Computed values

La2IrPd (space group Amm2), (010) surface, 3.9 Å film; DFT-r2SCAN; surface energy 0.97 J/m²
ordered K₂CuAs₀.₅Sb₀.₅ (space group #38); DFT-r2SCAN; K_0 22 GPa
LaRhNiGa₂ (space group #129), Rh_Ni (q = 0), 30-atom cell; MS-B86bl; density of states within about 0.4 eV of the Fermi energy 0.565 states/eV per atom
RuCu₂Al₆ (space group #164), (0001)-oriented surface, 10.2 Å film; optB88-vdW (remark: doubtful: it includes the strain energy of another functional's geometry); surface energy 1.41 J/m²
TiCuSb (space group #139); DFT-PBEsol; density of states within about 0.2 eV of the Fermi energy 0.551 states/eV per atom; G_H 50.74 GPa; Hill Young's modulus E_H 133.7 GPa; elastic constant C11 185.4 GPa; elastic constant C12 99.63 GPa; elastic constant C13 79.41 GPa
Zr₅InPb₃ (space group #193); DFT-r2SCAN; a-axis lattice constant 8.907 angstrom; cell parameter along the c axis 6.011 angstrom
ordered SnSe₀.₇₅S₀.₂₅Te (space group #8); r2SCAN+rVV10; heat of formation -0.28 eV per atom
La₃BiSe₂ (space group #164); DFT-PBEsol; K_0 68 GPa
ordered Ga₀.₅Al₁.₅BAs₃ (space group #156), Ge_As (site 3 of 6), 1 in 24; DFT-HSE06 (remark: doubtful); net spin magnetization integrated over the cell 0.000 μB; max. atomic spin moment m_s 0.000 μB
full-Heusler MnCo₂Sn, Cd_Sn, 25% Cd; optB88-vdW; density of states within about 0.4 eV of the Fermi energy 0.642 states/eV per atom; spin polarization ratio near the Fermi energy 35.69 %; net spin magnetization integrated over the cell 18.51 μB; max. atomic spin moment m_s 3.134 μB
Li2Ti6O13 (space group C2/m), N substituting for O (site 2 of 7), 7.69% N; DFT-PBEsol; net spin magnetization integrated over the cell 1 μB; max. atomic spin moment m_s 0.517 μB
β-ZnC₂O₄, Cd_Zn, 1 in 4; HSE06+D3(BJ) (remark: doubtful: it includes the strain energy of another functional's geometry); ΔE_sub 0.67 eV
Gd2SCl4 (space group C2/c), (001) surface, 6.8 Å film; DFT-PBEsol; calculated electronic band gap 1.54 eV
BaCa2Au2 (space group Cmc21), (010) surface, 14.6 Å film; r2SCAN+SOC; WF 2.69 eV
AgPtCuAl₅ (space group #63); DFT-PBEsol; heat of formation -0.25 eV per atom
ordered In₀.₅Al₀.₅P₀.₆₂₅Sb₀.₃₇₅ (space group #6), Ge_P (site 4 of 5), 1 in 10; MS2; calculated largest gap near E_F 0.377 eV; calculated energy gap between occupied and unoccupied states 0.000 eV